First-principles data

Calculations on an unsupported 2-cation-layer Hf0.5Zr0.5O2 (111) slab cleaved from the monoclinic P21/c phase (Hf and Zr in alternate planes, with 4 H2O taken up on each face per 49 Å² cell) with r2SCAN+rVV10 (remark: not checked against measurements; sensitive to the arrangement of H) yield a bulk-referenced out-of-plane strain between cation planes 1 and 2 (labeled from the higher-vacuum-level side) of 0.4 %. Calculations on a free-standing (101) slab of tetragonal (P42/nmc) HfO2 with 5 cation layers (indexed on a 3.6 × 3.6 × 5.2 Å cell, with 1 × (O replaced by 2 F) on each face per 45 Å² cell) with r2SCAN+rVV10 (remark: not checked against measurements; it may have no barrier to the lower form; only metastable) yield a cation layer 1–2 spacing change vs. bulk (layer 1 at surface, avg. of both sides) of -0.1 % and a cation layer 2–3 spacing change vs. bulk (layer 1 at surface, avg. of both sides) of 0.2 %. Calculations on a free-standing (101) film of 8 cation layers cut from polar orthorhombic (Pca21) ZrO2 (polar axis c, with 1 × (Cl⁻ added on the positive face and H⁺ added on the negative face) per 37 Å² cell) with r2SCAN+rVV10 (remark: not checked against measurements) yield an interlayer relaxation between cation layers 1 and 2 relative to the bulk (numbered from the positive polar surface) of -10.3 %, an interlayer relaxation between cation layers 2 and 3 relative to the bulk (numbered from the positive polar surface) of 3.5 %, an interlayer relaxation between cation layers 3 and 4 relative to the bulk (numbered from the positive polar surface) of -3.4 %, an interlayer relaxation between cation layers 4 and 5 relative to the bulk (numbered from the positive polar surface) of 2.3 %, an interlayer relaxation between cation layers 5 and 6 relative to the bulk (numbered from the positive polar surface) of -2.3 % and an interlayer relaxation between cation layers 6 and 7 relative to the bulk (numbered from the positive polar surface) of 5.2 %.